First-principles data

compound & case & functional & remark & ratio of free-electron concentration to dopant concentration \\
\hline
Se-substituted AlP (F-43m, P-site dopant fraction 6.25%, dopant concentration 1.5×10²¹ cm⁻³) & periodically repeated neutral dopants, lattice constants fixed at the undoped r2SCAN values, no SOC & LAK on r2SCAN geometries & not checked against measurements & 1 \\
iodine-doped 2H-MoS$_{2}$ (P63/mmc) at a doping concentration of 2.3×10²¹ cm⁻³ (6.25% of S sites) & layered bulk crystal, periodic neutral dopants, pristine r2SCAN+rVV10 cell, no SOC & LAK on r2SCAN+rVV10 geometries & not checked against measurements; one dopant per cell can't show mixed charge states & 1 \\
tellurium-doped GaP (F-43m) with a dopant concentration of 7.7×10²⁰ atoms/cm³ (3.12% of the phosphorus replaced) & periodically repeated neutral dopants, lattice constants fixed at the undoped r2SCAN values, no SOC & TASK on r2SCAN geometries & not checked against measurements & 1 \\
tin-doped AlP (F-43m) with a dopant concentration of 3.8×10²⁰ atoms/cm³ (1.56% of the aluminum replaced) & periodically repeated neutral dopants, lattice constants fixed at the undoped r2SCAN values, no SOC & LAK on r2SCAN geometries & not checked against measurements & 1 \\
F-substituted rutile GeO$_{2}$ (P42/mnm) ([F] = 2.2×10²¹ cm⁻³, 3.12% of O sites) & periodically repeated neutral dopants, lattice constants fixed at the undoped r2SCAN values, no SOC & LAK on r2SCAN geometries & not checked against measurements & 1 \\
Ta_Ga-doped α-Ga$_{2}$O$_{3}$ (R-3c) at 3.12% Ga-site occupancy (1.3×10^21 cm^-3) & neutral dopant array, unrelaxed cell (undoped r2SCAN lattice), site symmetry 1, SOC off & TASK on r2SCAN geometries & not checked against measurements; another form is close in energy, and other methods may prefer it; one dopant per cell can't show mixed charge states; dopant states pin the Fermi level, so the carrier count is an estimate & 0.59 \\
Zn$_{2}$SnO$_{4}$ (P$_{4122}$) with Ga at 3.1×10²¹ cm⁻³ on 12.5% of Zn sites & ordered neutral dopants, site CN = 6 (O neighbors), undoped-host lattice (r2SCAN), site sym. 2, w/o SOC & LAK on r2SCAN geometries & not checked against measurements; another form is close in energy, and other methods may prefer it & 1 \\
tellurium-doped InSb (F-43m) with a dopant concentration of 9.0×10²⁰ atoms/cm³ (6.25% of the antimony replaced) & periodic dopant array, charge state q = 0, cell fixed to the undoped r2SCAN+rVV10 lattice, no SOC & LAK on r2SCAN geometries & not checked against measurements & 1 \\
α-Ga2O3 (R-3c) with Ta on 6.25% of the Ga sites (2.6×10²¹ cm⁻³) & periodic array of neutral dopants, at the undoped r2SCAN lattice, no spin-orbit coupling & r2SCAN meta-GGA & not checked against measurements; one dopant per cell can't show mixed charge states; dopant states pin the Fermi level, so the carrier count is an estimate & 0.31 \\
InN:Se (P6_3mc, N_Se = 4.5×10²⁰ cm⁻³, substitutional on 1.39% of the N sublattice) & periodically repeated neutral dopants, lattice constants fixed at the undoped r2SCAN values, no SOC & LAK on r2SCAN geometries & not checked against measurements & 1 \\
R3m InGaZnO$_{4}$ with Ta substituted for 4% of the In atoms (4.9×10²⁰ cm⁻³) & crystalline, Ga and Zn in distinct layers, ordered neutral dopants, lattice constants fixed at pristine r2SCAN values, SOC neglected & r2SCAN meta-GGA & not checked against measurements & 2 \\
R3m InGaZnO$_{4}$ with Br substituted for 1.56% of the O atoms (7.7×10²⁰ cm⁻³) & Ga and Zn each in their own layers, supercell of neutral dopants, dopant site with 1 Ga and 3 Zn nearest neighbors, lattice constants from undoped r2SCAN, SOC not included & LAK on r2SCAN geometries & not checked against measurements & 1 \\